Simulation summary

formula	space group	system	experimental value	functional	heat of formation [eV atom⁻¹]
ScRhGe	Pnma	-	-	r2SCAN meta-GGA	-1.05
LaNiSb2	P4/nmm, no. 129	-	-	r2SCAN+rVV10	-0.86
Ca2AgSi2	Cmcm	-	-	r2SCAN meta-GGA	-0.48
Ti3B6H	R3, no. 146	-	-	r2SCAN meta-GGA	-0.84
Ba2NiNbO6	Fm-3m, no. 225	-	-	r2SCAN meta-GGA	-2.64
BaNb2O3N	Pmm2, no. 25	-	-	r2SCAN meta-GGA	-2.37
Ba2AgAlSi2	P-4m2, no. 115	-	-	r2SCAN+rVV10	-0.39
ZrTeS	P2_13, no. 198	-	-	r2SCAN+rVV10	-1.34
MoO2Br2	Cc, no. 9	-	MoO2Br2 (phase not stated): formation enthalpy = -150.4 kcal/mol (298 K)	r2SCAN+D4	-1.43
Na2CN2	C2/m, no. 12	-	-	r2SCAN meta-GGA	-0.58
LiSnS2	P-3m1	-	-	r2SCAN+rVV10	-0.80
SrHCl	P4/nmm, no. 129	-	-	r2SCAN meta-GGA	-1.82
Ba2ZnO2Cl2	I4/mmm, no. 139	-	-	r2SCAN meta-GGA	-2.55
ScHf2Po3Te3	P-31m	-	-	r2SCAN+rVV10	-0.90
LaHCl	R-3m, no. 166	-	-	vdW-DF-cx	-1.52
TlMo6Se8	R-3	-	-	r2SCAN meta-GGA	-0.60
MgHgSb	Pnma, no. 62	nonmagnetic calculation	-	r2SCAN meta-GGA	-0.16
β-WB	-	-	WB (α, tetragonal Bg α-MoB-type, I41/amd): formation enthalpy = -63 kJ/mol (298 K)	r2SCAN meta-GGA	-0.36
Cs2TiF6	P-3m1	-	-	r2SCAN meta-GGA	-3.55
Zr3Cu4Si4	Immm	-	-	r2SCAN meta-GGA	-0.62
L21 LaAg2In	-	-	-	DFT (PBE)	-0.38
RbLaO2	R-3m, no. 166	-	-	r2SCAN meta-GGA	-2.84
SnO2	C2/m	-	SnO2 (tetragonal, P42/mnm): formation enthalpy = -577.63 kJ/mol (298 K)	r2SCAN meta-GGA	-1.80
LiBeAlO3	P6_3mc, no. 186	-	-	r2SCAN meta-GGA	-2.95
NaLuO2	C2/c	-	-	r2SCAN meta-GGA	-3.06
Tl3TaTe2Se2	Fmm2, no. 42	-	-	HSE06+D3	-0.43
Ca3Pb2Bi2O12	R-3, no. 148	-	-	r2SCAN+rVV10	-1.79
LaAuSb2	P4/nmm	-	-	r2SCAN+rVV10	-0.87
TlLaOF2	P4/nmm, no. 129	-	-	vdW-DF-cx	-3.04
BaCu	P6_3/mmc, no. 194	-	-	DFT (PBE)	-0.08
LiBO2	I-42d	-	LiBO2 (P21/c): formation enthalpy = -1032.2 kJ/mol (298.15 K)	r2SCAN+rVV10	-2.60
Hf8Ni9Sn8O	Imm2, no. 44	nonmagnetic calculation	-	r2SCAN meta-GGA	-0.65